Computed values

Q: What does HSE06 give for a complex of a Ge atom occupying an Al lattice site and a Zr atom occupying an Al lattice site in alpha-Al2O3 (lowest formation energy configuration for each q) (remark: the supercell may bias an open shell's anisotropy; not checked against measurements)?
A: The change in formation energy at a hydrostatic volume change of -1.5% (charge -1, Fermi level at the valence band top) is 581 meV, the change in formation energy at a hydrostatic volume change of +1.5% (charge -1, Fermi level at the valence band top) is -568 meV, the change in formation energy at -2% biaxial strain in the (001) plane (charge -1, Fermi level at the valence band top) is 1577 meV, the change in formation energy at +2% biaxial strain in the (001) plane (charge -1, Fermi level at the valence band top) is -1722 meV, the change in formation energy at -1% strain under uniaxial stress along [100] (charge -1, Fermi level at the valence band top) is 265 meV and the change in formation energy at +1% strain under uniaxial stress along [100] (charge -1, Fermi level at the valence band top) is -312 meV.